Crystal	System	Method	Remark	Result
amorphous multicomponent oxide with In, Ga and Zn cations in a mole ratio of 2:1:2	O atom (neighbours Ga at 1.81 Å (which has 4 O), Zn at 2.06 Å (3 O), In at 2.44 Å (6 O), In at 2.44 Å (6 O); 3.13 Å from the defect) at an O vacancy with one H 2.1 Å away (charge -1; as H on metal; the missing O was bonded to 3 In and 1 Zn; the metals nearest to the vacant site are Zn at 1.7 Å, In at 1.7 Å, In at 2.1 Å, In at 2.6 Å and Zn at 3.6 Å)	r2SCAN	such values missed their lab check; a learned potential made the glass; it may ionize in a larger cell; metals trap two of the electrons, and in HSE06 such forms are almost never as stable as charge +1	¹⁷O quadrupolar coupling constant C_Q -3.07 MHz; EFG asymmetry parameter η 0.49
amorphous multicomponent oxide with In, Ga and Zn cations in a mole ratio of 1:3:6	O atom (bonded to 2 In and 1 Ga at 1.84 to 2.16 Å), sample 5, generated by quenching, no defect introduced	r2SCAN with semicore states	such values missed their lab check; a learned potential made the glass	¹⁷O quadrupolar coupling constant C_Q 2.91 MHz
amorphous multicomponent oxide with In, Ga and Zn cations in a mole ratio of 2:3:1	O atom (bonded to 1 In, 1 Ga and 2 Zn; 2.99 Å from the defect) at an O vacancy with one H 3.0 Å away (charge -1; as H on metal; the missing O was bonded to 2 Ga and 1 Zn; the metals nearest to the vacant site are Zn at 1.8 Å, In at 2.0 Å, In at 2.5 Å, Ga at 3.3 Å and Ga at 3.5 Å)	r2SCAN	such values missed their lab check; a learned potential made the glass; metals trap two of the electrons, and in HSE06 such forms are almost never as stable as charge +1; includes a lasting rearrangement of the glass; the sign means little, as η is near 1	¹⁷O quadrupolar coupling constant C_Q -2.62 MHz; EFG asymmetry parameter η 0.98
amorphous Ga-Zn oxide (Ga:Zn = 2:1)	O atom (bonded to 2 Ga and 1 Zn; 2.65 Å from the defect) at interstitial H (charge +1; as a hydroxyl; nearest metals Ga at 2.4 Å, Zn at 2.5 Å, Ga at 2.6 Å, Ga at 3.0 Å and Ga at 3.1 Å)	r2SCAN	such values missed their lab check; a learned potential made the glass	¹⁷O quadrupolar coupling constant C_Q 5.96 MHz; EFG asymmetry parameter η 0.32
amorphous In-Ga oxide (In:Ga = 2:1)	O atom (of a hydroxyl; neighbours Ga at 1.87 Å (which has 5 O), In at 2.16 Å (6 O); H at 0.994 Å; 0.99 Å from the defect) at interstitial H (charge -1; as a hydroxyl; nearest metals Ga at 2.4 Å, In at 2.6 Å, Ga at 2.8 Å, In at 3.0 Å and In at 3.1 Å)	r2SCAN	such values missed their lab check; a learned potential made the glass; metals trap two of the electrons, and in HSE06 such forms are almost never as stable as charge +1	¹⁷O quadrupolar coupling constant C_Q -5.03 MHz; EFG asymmetry parameter η 0.83
amorphous In-Ga oxide (In:Ga = 1:5)	O atom (bonded to 3 Ga; 2.54 Å from the defect) at interstitial H (charge -1; as H on metal; nearest metals Ga at 1.6 Å, In at 2.1 Å, Ga at 3.0 Å, Ga at 3.0 Å and Ga at 3.3 Å)	HSE06 on r2SCAN geometries	such values missed their lab check; a learned potential made the glass; usually not the lowest form at this charge	¹⁷O quadrupolar coupling constant C_Q 6.00 MHz
amorphous In-Zn oxide (In:Zn = 1:1)	O atom (bonded to 4 In; 3.80 Å from the defect) at interstitial H (charge -1; as a hydroxyl; nearest metals In at 2.5 Å, In at 2.5 Å, In at 2.7 Å, Zn at 2.8 Å and In at 2.9 Å)	r2SCAN	such values missed their lab check; a learned potential made the glass; it may ionize in a larger cell; metals trap two of the electrons, and in HSE06 such forms are almost never as stable as charge +1	¹⁷O quadrupolar coupling constant C_Q 2.43 MHz; EFG asymmetry parameter η 0.79
amorphous multicomponent oxide with In, Ga and Zn cations in a mole ratio of 2:1:3	O atom (bonded to 1 In, 1 Ga and 1 Zn at 1.81 to 2.12 Å), sample 7, generated by quenching, no defect introduced	LAK on r2SCAN geometries	such values missed their lab check; a learned potential made the glass	¹⁷O quadrupolar coupling constant C_Q 5.13 MHz
amorphous multicomponent oxide with In, Ga and Zn cations in a mole ratio of 1:4:1	O atom (bonded to 1 In and 2 Ga; 3.75 Å from the defect) at interstitial H (charge -1; as H on metal; nearest metals Zn at 1.7 Å, Zn at 1.7 Å, Ga at 2.6 Å, Ga at 3.1 Å and In at 3.3 Å)	HSE06 on r2SCAN geometries	such values missed their lab check; a learned potential made the glass; usually not the lowest form at this charge	¹⁷O quadrupolar coupling constant C_Q 5.48 MHz
Ga-Zn-O in the amorphous phase (Ga:Zn at. ratio 1:1)	O atom (bonded to 2 Ga and 2 Zn; 3.44 Å from the defect) at an O vacancy (charge +2; the missing O was bonded to 1 Ga and 3 Zn; nearest metals Ga at 2.1 Å, Zn at 2.7 Å, Zn at 2.8 Å, Zn at 2.9 Å and Ga at 3.2 Å)	LAK on r2SCAN geometries	such values missed their lab check; a learned potential made the glass; includes a lasting rearrangement of the glass	¹⁷O quadrupolar coupling constant C_Q -1.09 MHz
In-Ga-O in the amorphous phase (In:Ga at. ratio 1:2)	O atom (bonded to 1 In and 3 Ga; 2.52 Å from the defect) at an O vacancy holding one H (charge +1; as H on metal; the missing O was bonded to 1 In and 2 Ga; nearest metals Ga at 1.9 Å, In at 2.3 Å, Ga at 2.5 Å, Ga at 2.8 Å and Ga at 3.5 Å)	HSE06 on r2SCAN geometries	such values missed their lab check; a learned potential made the glass	¹⁷O quadrupolar coupling constant C_Q 1.87 MHz
amorphous In-Ga-Zn oxide (In:Ga:Zn = 4:1:1)	O atom (bonded to 4 In; 3.00 Å from the defect) at an O vacancy with one H 2.5 Å away (charge -1; as H on metal; the missing O was bonded to 4 In; the metals nearest to the vacant site are In at 1.9 Å, In at 2.0 Å, In at 2.0 Å, In at 2.4 Å and In at 3.7 Å)	LAK on r2SCAN geometries	such values missed their lab check; a learned potential made the glass; the structure isn't a minimum in HSE06; it may ionize in a larger cell; metals trap two of the electrons, and in HSE06 such forms are almost never as stable as charge +1; includes a lasting rearrangement of the glass; the sign means little, as η is near 1	¹⁷O quadrupolar coupling constant C_Q -2.10 MHz
amorphous In-Ga-Zn oxide (In:Ga:Zn = 1:3:2)	O atom (bonded to 2 Ga and 1 Zn; 2.78 Å from the defect) at an O vacancy with one H 3.6 Å away (charge -1; as H on metal; the missing O was bonded to 1 Ga and 3 Zn; the metals nearest to the vacant site are Zn at 1.2 Å, Ga at 1.6 Å, Zn at 2.4 Å, Ga at 3.0 Å and Ga at 3.5 Å)	LAK on r2SCAN geometries	such values missed their lab check; a learned potential made the glass; metals trap two of the electrons, and in HSE06 such forms are almost never as stable as charge +1	¹⁷O quadrupolar coupling constant C_Q 4.56 MHz
In-Zn-O in the amorphous phase (In:Zn at. ratio 2:1)	O atom (bonded to 2 In and 1 Zn; to 2 In and 2 Zn without the defect; 3.13 Å from the defect) at an O vacancy holding one H (charge +1; as H on metal; the missing O was bonded to 3 In; nearest metals In at 1.7 Å, In at 2.0 Å, In at 3.3 Å, Zn at 3.5 Å and In at 3.6 Å)	HSE06 on r2SCAN geometries	such values missed their lab check; a learned potential made the glass; includes a lasting rearrangement of the glass	¹⁷O quadrupolar coupling constant C_Q 4.05 MHz
Ga-Zn-O in the amorphous phase (Ga:Zn at. ratio 5:1)	O atom (bonded to 3 Ga; 2.50 Å from the defect) at an O vacancy (charge +2; the missing O was bonded to 3 Ga; nearest metals Ga at 1.9 Å, Ga at 2.2 Å, Ga at 2.3 Å, Ga at 3.0 Å and Ga at 3.5 Å)	HSE06 on r2SCAN geometries	such values missed their lab check; a learned potential made the glass	¹⁷O quadrupolar coupling constant C_Q 4.63 MHz
non-crystalline Ga2O3	O atom (bonded to 3 Ga; 3.25 Å from the defect) at interstitial H (charge -1; as a hydroxyl; nearest metals Ga at 2.5 Å, Ga at 2.5 Å, Ga at 2.8 Å, Ga at 2.9 Å and Ga at 3.1 Å)	HSE06 on r2SCAN geometries	such values missed their lab check; a learned potential made the glass; metals trap two of the electrons	¹⁷O quadrupolar coupling constant C_Q 6.12 MHz
non-crystalline In2O3	O atom (bonded to 3 In at 2.10 to 2.11 Å), sample 7, generated by quenching, no defect introduced	r2SCAN with semicore states	such values missed their lab check; a learned potential made the glass	¹⁷O quadrupolar coupling constant C_Q 4.29 MHz
amorphous In-Zn oxide (In:Zn = 5:1)	O atom (bonded to 4 In; 3.03 Å from the defect) at an O vacancy holding one H (charge +1; as H on metal; the missing O was bonded to 3 In; nearest metals In at 2.0 Å, In at 2.3 Å, In at 2.3 Å, Zn at 3.0 Å and In at 3.4 Å)	LAK on r2SCAN geometries	such values missed their lab check; a learned potential made the glass	¹⁷O quadrupolar coupling constant C_Q -1.97 MHz
Ga-Zn-O in the amorphous phase (Ga:Zn at. ratio 1:5)	O atom (bonded to 1 Ga and 3 Zn; 3.75 Å from the defect) at interstitial H (charge +1; as a hydroxyl; nearest metals Zn at 2.4 Å, Ga at 2.5 Å, Zn at 2.6 Å, Zn at 2.6 Å and Zn at 2.8 Å)	r2SCAN	such values missed their lab check; a learned potential made the glass; includes a lasting rearrangement of the glass; the sign means little, as η is near 1	¹⁷O quadrupolar coupling constant C_Q 2.99 MHz; EFG asymmetry parameter η 0.95
amorphous multicomponent oxide with In, Ga and Zn cations in a mole ratio of 2:1:1	O atom (bonded to 1 In, 1 Ga and 1 Zn; to 1 In, 2 Ga and 1 Zn without the defect; 2.19 Å from the defect) at an O vacancy holding one H (charge +1; as H on metal; the missing O was bonded to 1 In and 2 Ga; nearest metals Ga at 1.7 Å, Ga at 2.2 Å, In at 2.3 Å, In at 3.0 Å and Zn at 3.4 Å)	r2SCAN	such values missed their lab check; a learned potential made the glass	¹⁷O quadrupolar coupling constant C_Q 5.06 MHz; EFG asymmetry parameter η 0.52
amorphous multicomponent oxide with In, Ga and Zn cations in a mole ratio of 5:1:6	O atom (bonded to 2 In and 2 Zn; 3.58 Å from the defect) at interstitial H (charge -1; as a hydroxyl; nearest metals Zn at 2.5 Å, Zn at 2.6 Å, Ga at 2.7 Å, In at 2.7 Å and In at 2.8 Å)	HSE06 on r2SCAN geometries	such values missed their lab check; a learned potential made the glass; it may ionize in a larger cell; metals trap two of the electrons, and in HSE06 such forms are almost never as stable as charge +1; includes a lasting rearrangement of the glass	¹⁷O quadrupolar coupling constant C_Q 2.25 MHz
amorphous multicomponent oxide with In, Ga and Zn cations in a mole ratio of 3:2:1	O atom (bonded to 4 In; 2.82 Å from the defect) at an O vacancy with two H 2.1 and 4.1 Å away (charge +2; as one H on metal and a hydroxyl; the missing O was bonded to 1 In and 2 Ga; the metals nearest to the vacant site are Ga at 2.4 Å, In at 2.5 Å, Ga at 2.6 Å, In at 3.2 Å and In at 3.3 Å)	r2SCAN	such values missed their lab check; a learned potential made the glass	¹⁷O quadrupolar coupling constant C_Q 3.12 MHz; EFG asymmetry parameter η 0.56
In-Ga-O in the amorphous phase (In:Ga at. ratio 1:1)	O atom (bonded to 2 In and 1 Ga; 2.47 Å from the defect) at an O vacancy (charge 0; the missing O was bonded to 3 Ga; nearest metals Ga at 1.5 Å, Ga at 1.6 Å, Ga at 2.4 Å, In at 3.4 Å and Ga at 3.4 Å)	r2SCAN	such values missed their lab check; a learned potential made the glass; the sign means little, as η is near 1	¹⁷O quadrupolar coupling constant C_Q 3.73 MHz; EFG asymmetry parameter η 0.91
In-Ga-O in the amorphous phase (In:Ga at. ratio 3:1)	O atom (bonded to 1 In and 2 Ga at 1.85 to 2.14 Å), sample 7, generated by quenching, no defect introduced	LAK on r2SCAN geometries	such values missed their lab check; a learned potential made the glass	¹⁷O quadrupolar coupling constant C_Q 4.89 MHz
amorphous In-Zn oxide (In:Zn = 1:5)	O atom (bonded to 3 In; 3.70 Å from the defect) at two interstitial H from a split H2 (charge 0; as one H on metal and a hydroxyl; the metals nearest to either H are Zn at 1.6 Å, Zn at 2.4 Å, Zn at 2.5 Å, In at 2.6 Å and In at 2.7 Å)	LAK on r2SCAN geometries	such values missed their lab check; a learned potential made the glass; includes a lasting rearrangement of the glass	¹⁷O quadrupolar coupling constant C_Q 3.31 MHz
amorphous In-Ga-Zn oxide (In:Ga:Zn = 3:1:2)	O atom (neighbours Ga at 1.85 Å (which has 4 O), Zn at 1.92 Å (3 O), In at 2.05 Å (5 O), Zn at 2.49 Å (6 O); 2.87 Å from the defect) at an O vacancy holding one H (charge +1; as H on metal; the missing O was bonded to 1 In and 2 Zn; nearest metals Zn at 1.9 Å, Zn at 2.0 Å, In at 2.1 Å, In at 3.3 Å and Ga at 3.4 Å)	LAK on r2SCAN geometries	such values missed their lab check; a learned potential made the glass	¹⁷O quadrupolar coupling constant C_Q 3.90 MHz; EFG asymmetry parameter η 0.69
amorphous multicomponent oxide with In, Ga and Zn cations in a mole ratio of 1:2:1	O atom (bonded to 1 In, 1 Ga and 1 Zn; 2.63 Å from the defect) at an O vacancy holding one H (charge -1; as H on metal; the missing O was bonded to 1 In, 1 Ga and 1 Zn; nearest metals In at 1.6 Å, Zn at 1.9 Å, Ga at 2.1 Å, Ga at 3.1 Å and Ga at 3.3 Å)	LAK on r2SCAN geometries	such values missed their lab check; a learned potential made the glass; it may ionize in a larger cell; metals trap two of the electrons, and in HSE06 such forms are almost never as stable as charge +1; includes a lasting rearrangement of the glass	¹⁷O quadrupolar coupling constant C_Q 4.77 MHz
melt-quenched amorphous InGaZnO4 (quench rate 3 K/ps)	O atom (bonded to 1 In, 1 Ga and 1 Zn; 3.33 Å from the defect) at an O vacancy with one H 3.6 Å away (charge -1; as H on metal; the missing O was bonded to 2 In and 1 Zn; the metals nearest to the vacant site are Zn at 1.4 Å, Ga at 1.5 Å, In at 2.4 Å, Zn at 2.9 Å and Zn at 3.5 Å)	HSE06 on r2SCAN geometries	such values missed their lab check; a learned potential made the glass; metals trap two of the electrons, and in HSE06 such forms are almost never as stable as charge +1	¹⁷O quadrupolar coupling constant C_Q 5.44 MHz